Compound & Space group & Case & Method & Remark & Result & experimental value \\
\hline
pair of neutral V atoms in vacuum & - & energy: CM frame, scattering: classical, potential: repulsive part, state: lowest found & scalar-relativistic PBE0 & not checked against measurements & σMT(E = 100 eV) 2.81 Å²; σMT(E = 300 eV) 1.77 Å²; σMT(E = 1000 eV) 0.978 Å²; σMT(E = 3000 eV) 0.478 Å² & - \\
bare W(110) & - & MoCl5 adsorbed on a full inhibitor layer of iodoethane (bound by EtI → C2H4* + I* + ½ H2; 2.7 per nm²), less one molecule per cell,, 1.48 nm² cell, gas at 10 Pa & transition-state theory on optB88-vdW//r2SCAN+rVV10 & not checked against measurements; the inhibitors move aside, over an unknown barrier; the reference layer relaxed to a lower form; with estimated vibrations & log₁₀ of the equilibrium fractional surface coverage of the undissociated molecule at 400 °C, reactions excluded 0.0 & - \\
ScCo2Si2 & I4/mmm & (101) top surface, current along [010], single crystal with fully diffuse surfaces & r2SCAN + a Boltzmann size-effect model & not checked against measurements; its bulk resistivity comes from a calculation that missed its lab check & film resistivity ρ at t = 5 nm, T = 295 K 36.5 uOhm cm; film resistivity ρ at t = 10 nm, T = 295 K 27.8 uOhm cm; film resistivity ρ at t = 20 nm, T = 295 K 23.1 uOhm cm & - \\
CaPd₂P₂ & I4/mmm & - & r²SCAN & - & lattice constant a 4.144 Å; lattice parameter c 9.704 Å & a = 4.145 Å (ThCr2Si2 type, X-ray powder diffraction) \\
gaseous YOBr & - & name: bromooxoyttrium & binary-encounter-Bethe (BEB) theory on Hartree-Fock orbitals with an ωB97M-V threshold & not checked against measurements; Hartree-Fock's electronic state may differ from DFT's & total electron ionization (EI) cross-section maximum 10.5 Å²; electron energy E_max at peak ionization cross section 69 eV & - \\
freestanding HfO₂ membrane with (101) faces and 5 cation layers, derived from the tetragonal P42/nmc polymorph & - & Miller indices refer to a 3.6 × 3.6 × 5.2 Å cell, 1 O per 45 Å² cell on each surface replaced by 2 F each & r2SCAN+rVV10 & not checked against measurements; it may have no barrier to the lower form; only metastable & CN_eff (cation layer 1 from the surface, two-face average) 5.8; CN_eff (cation layer 2 from the surface, two-face average) 6.7; CN_eff (cation layer 3 from the surface, two-face average) 6.8 & - \\
wurtzite AlN & P63mc & Be on Al's site, charge -1, no free-carrier scattering, 1e20 defects/cm³ & PBEsol (partly with r2SCAN force constants) + T-matrix and Boltzmann transport & the same calculation in r2SCAN missed its lab check on dopants that give free carriers; the defect's scattering is probably a little low & mean defect-induced phonon scattering rate at 2 THz 0.10 ns⁻¹; mean defect-induced phonon scattering rate at 3 THz 0.55 ns⁻¹; mean defect-induced phonon scattering rate at 4 THz 1.8 ns⁻¹; mean defect-induced phonon scattering rate at 6 THz 11 ns⁻¹; mean defect-induced phonon scattering rate at 8 THz 53 ns⁻¹; mean defect-induced phonon scattering rate at 12 THz 100 ns⁻¹ & - \\
Q³ α-cristobalite SiO₂(101) surface (4.9 SiOH nm⁻²) & - & band of the Si-O stretch of OH bonded to Hf and Si (mixed with the motion of the slab's own bonds; one mode per cell) at the reacting site before the step O-HfCl3* + H2S → O-HfCl2(SH)* + HCl (earlier: HfCl4 binds at O-H and loses Cl as HCl), simulation cell of 1.6 nm² & r2SCAN+rVV10 & not checked against measurements; less sure, as it couples to atoms that were held & IR intensity per cell with the field normal to the surface 49 km/mol & - \\
Ruddlesden-Popper Sr2TiO4 with 4 Pb for Sr in 4 formula units & - & lowest arrangement found, stress-free, space group P21/m & HSE06 on r2SCAN+rVV10 geometries & not checked against measurements & theoretical electronic band gap 3.5 eV & - \\
Σ33 [1-10](225) symmetric tilt boundary in RuAl (CsCl structure) & - & - & RPBE & not checked against measurements; a lower structure may exist & work of separation into two free surfaces 3.74 J/m^2 & - \\
amorphous In-Zn oxide (In:Zn = 1:3) & - & O atom (neighbours Zn at 1.89 Å (which has 4 O), Zn at 1.93 Å (4 O), Zn at 1.95 Å (4 O), Zn at 1.96 Å (4 O)), defect-free, quenched sample 4 & LAK ΔSCF on r2SCAN geometries & not checked against measurements; a learned potential made the glass & O 1s chemical shift in binding energy, referenced to the average of all O sites in the defect-free film -0.06 eV & - \\
gaseous Nb(NtBu)Cl2⁻ & - & triplet, anion of: (tert-butylimido)dichloroniobium & B2GP-PLYP-D3(BJ)//ωB97X-D3(BJ) & the singlet is spin-contaminated, so the true gap may differ much; a ground state's spin is unsure & singlet energy relative to the triplet (without ZPE) 0.08 eV & - \\
gaseous Re(O)Me⁺ & - & quartet, cation of: methyloxorhenium & r2SCAN-D4//ωB97X-D3(BJ) & the doublet is spin-contaminated, so the true gap may differ much; a ground state's spin is unsure & doublet-state electronic energy with respect to the quartet state 0.25 eV & - \\
gas-phase reaction ZnMe(OSiMe3) → ZnMe + OSiMe3 & - & - & PBE0-D3(BJ) & - & d(Zn-O) to the leaving ligand in the reactant 1.755 Å; sum of Wiberg-Mayer bond orders to the leaving ligand 0.38; relaxed force constant (1/compliance constant) of the scissile bond 358 N/m; q_Bader(LG), reactant (LG = leaving group) -0.67 e; De (frozen fragment geometries) 449 kJ/mol & - \\
zinc blende Al₀.₆₇Sc₀.₃₃N doped with 2.08% La on the cation sites & - & no applied stress, one SQS realization with cell contents Al₃₁Sc₁₆LaN₄₈ & HSE06 on r2SCAN+rVV10 geometries & not checked against measurements & E − Ewz 116.9 meV per formula unit & - \\
monoclinic ZrO₂ & - & F_O–V_O pair, q = 0, S = 1/2, 4-fold and 3-fold coordinated O sites with mean Zr–O distances of 2.21 and 2.09 Å, approximate C1 symmetry & HSE06 & - & total fluorine spin population 0.04 electrons; total oxygen spin population 0.22 electrons; total zirconium spin population 0.73 electrons & - \\